We ran HSE06 hybrid DFT on tetragonal RbLiWO₄ (I4̄) (-2.4% strain applied along the [001] axis) and found that its lowest optical phonon at the zone centre (negative if imaginary) is 69.61 cm⁻¹.